DFT results

Within HSE06, an Y-for-Al substitution paired with a Sc-for-Al substitution in aluminium nitride (defect charge -1, electron spin 1/2, point symmetry ~C1) is found to have a combined contribution of all aluminum atoms to the net spin magnetisation of 0.20 electrons, a combined contribution of all nitrogen atoms to the net spin magnetisation of 0.24 electrons, a combined contribution of all scandium atoms to the net spin magnetisation of 0.34 electrons and a combined contribution of all yttrium atoms to the net spin magnetisation of 0.21 electrons.

Within HSE06, Mg on Al's site next to Mg on Al's site in θ-Al2O3 (space group C2/m) (charge 0, spin 1, on the Al site with 6 O at a mean 1.93 Å and the Al site with 6 O at a mean 1.93 Å, about Ci symmetry) is found to have a combined contribution of all aluminum atoms to the net spin magnetisation of -0.03 electrons, a combined contribution of all magnesium atoms to the net spin magnetisation of -0.01 electrons and a combined contribution of all oxygen atoms to the net spin magnetisation of 2.04 electrons.